Computed values

Compound & Space group & Theory & Result \\
\hline
Au$_{2}$HgGeTe$_{4}$ & I-42m & SevenNet-0 (machine-learned potential) & lowest optical-branch frequency at the BZ center (negative for an imaginary mode) 24.51 cm⁻¹ \\
Hf$_{4}$InGeN$_{2}$ & P-6m2 & r²SCAN & DOS within ~0.2 eV of E$_{F}$ 0.360 states/eV per atom \\